hybrid DFT (HSE06) gives FrSeO2F(010) [P2_1/m] (13.2 Å thick film) a calculated band gap of 5.1 eV.
DFT (r2SCAN) predicts that the Ti-Ta compound Ti2Ta5 [I4/mmm] has a lattice constant a of 3.310 Å and a lattice constant c of 22.76 Å.
SevenNet-l3i5 (machine-learned potential) gives a (100) slab of iridium fluoride IrF4 [Fdd2] (9.4 Å thick film) a surface energy of 0.5 J/m2.
DFT (r2SCAN) predicts that a (001) slab of Hf-Co-Ni compound Hf2CoNi6 [C2/m] (11.9 Å thick film) has a density of states within about 0.2 eV of the Fermi level of 0.932 states/eV per atom, a spin polarisation near the Fermi level of -36.56 % and a largest spin moment on one atom of 1.514 μB.
PET-OMAD-S (machine-learned potential) gives the lanthanum gold arsenide LaAuAs [P3m1] (remark: without LO-TO splitting) a highest zone-center phonon frequency of 176 cm-1.
rVV10 predicts that a substitutional I impurity at the Se site (I_Se) (site 1 of 4) in zirconium tin selenide ZrSn3Se8 [P-1] (site fraction 1/16) has a density of states within about 0.4 eV of the Fermi level of 0.229 states/eV per atom.
DFT (r2SCAN) gives Lu3ScCS3 [Amm2] a mean distance from Lu to its 6 nearest neighbours of 2.639 Å.
SCAN+rVV10 gives ordered Ba0.25Sr0.75InP [I4mm] a density of states within about 0.4 eV of the Fermi level of 0.269 states/eV per atom.
DFT-PBEsol gives a neutral Ca vacancy (next to 2 Ca and 6 In) in Ca4In3 [R-3] (28-atom cell, In-rich) a formation energy of -0.1 eV.
rev-vdW-DF2 gives the niobium telluride Nb3Te [Pm-3n] a density of states within about 0.4 eV of the Fermi level of 0.539 states/eV per atom.
hybrid DFT (HSE06) gives a neutral vacancy on the Se sublattice (V_Se) (site 1 of 2) in ordered La2S0.5Se2.5 [Immm] (vs. pure elements, 30 atoms/cell) (remark: doubtful: it includes the strain energy of another functional's geometry) a formation energy of 4.0 eV.
hybrid DFT (HSE06) predicts that a (100) film of Ca3Mg2Al7 (about 14 Å thick (on the ordered crystal's own axes), with Sn for the outermost Al) (remark: doubtful: a label or description may not fit the structure that was computed) has a density of states within about 0.2 eV of the Fermi level of 0.343 states/eV per atom.
r2SCAN+D3(BJ) gives Hf3SSe3Te2 [P3m1] a density of states within about 0.4 eV of the Fermi level of 0.170 states/eV per atom.
r2SCAN+rVV10 gives a neutral Mn-on-Mg antisite (Mn_Mg) in a sheet of magnesium manganese chloride Mg2MnCl6 (supercell of 27 atoms) an electron affinity of 3.8 eV.
DFT (r2SCAN) predicts that a neutral vacancy on the Si sublattice (V_Si) (site 8 of 11) in Ge4Si11C [Pm] (supercell of 32 atoms) has a density of states within about 0.4 eV of the Fermi level of 0.138 states/eV per atom.
r2SCAN+D3(BJ)-ATM predicts that a neutral vacancy on the Se sublattice (V_Se) in CuIn5S4Se4 [P-42m] (vs. pure elements, 28 atoms/cell) (remark: doubtful: it includes the strain energy of another functional's geometry) has a formation energy of 2.1 eV.
DFT (r2SCAN) gives the (110) surface of TiRuIrAl [F-43m] (10.7 Å film) a calculated band gap of 0.0 eV.
HSE12s gives the (010) surface of Bi2Te2Se [P21/m] (4.3 Å film) (remark: doubtful: it includes the strain energy of another functional's geometry) a surface energy of 0.1 J/m2.
HSE12+SOC predicts that a (001) thin film of Au-Ag compound AuAg4 (t_film ≈ 10 Å, surface ∥ parent {100}_cubic, outermost Ag → Cu) has a calculated band gap of 0.0 eV.
hybrid DFT (HSE06) gives ordered MgTe0.5S0.5 [Cm] a volume of 28 Å³/atom.
PET-OMAD-S+D3(BJ) (machine-learned potential) predicts that Sn2BiSbSe6 [R3] has a bulk modulus of 38 GPa.
DFT (r2SCAN) gives a substitutional Sn impurity at the Al site (Sn_Al) in Pt-Cu-Al compound Pt2CuAl [I4/mmm] (site fraction 1/8) a density of states within about 0.4 eV of the Fermi level of 0.239 states/eV per atom.
GAM predicts that Ba2SrCaS4 [Cmmm] has a bulk modulus of 44 GPa.
SCAN+rVV10 gives a (001) slab of yttrium niobium silicide YNbSi [P4/nmm] (15.4 Å thick film) a density of states within about 0.2 eV of the Fermi level of 0.813 states/eV per atom.
DFT (LDA) gives Yb2Pd5Pt [I4/mmm] a density of states within about 0.4 eV of the Fermi level of 0.788 states/eV per atom and an energy of mixing from YbPt3 and YbPd3 in the Pm-3m structure of -3.409 meV/atom.
DFT-PBEsol gives a neutral Ce-on-Al antisite (Ce_Al) in cerium iridium aluminum hydride CeIrAlH2 [P6_3/mmc] (supercell of 30 atoms) (remark: doubtful) a net spin moment of the cell of 0.000 μB.
DFT (r2SCAN) gives a neutral vacancy on the Mn sublattice (V_Mn) in titanium manganese oxide TiMn2O6 [P-31m] (vs. pure elements, 27 atoms/cell) (remark: not the ground state) a formation energy of 10.1 eV.
hybrid DFT (HSE06) predicts that a (001) thin film of Pd-Au compound Pd4Au3 (approx. thickness: 10 Å, orientation: {110} (parent cubic basis)) has a calculated band gap of 0.0 eV.
DFT-PBEsol predicts that half-Heusler ErAuSn(110) [F-43m] (4.7 Å thick film) has a net magnetic moment of 0.9 μB/atom.
LDA+SOC predicts that the (11-20) surface of YScCS [R3m] (8.9 Å film) has a density of states within about 0.2 eV of the Fermi level of 0.192 states/eV per atom.
hybrid DFT (HSE06) gives a 2D slab of MnC2O6 [R-3] (2-layer) an ionization energy of 9.0 eV.
DFT-PBEsol gives the (11-20) surface of Sr2PtAl [R3m] (10.8 Å film) a surface energy of 0.7 J/m2.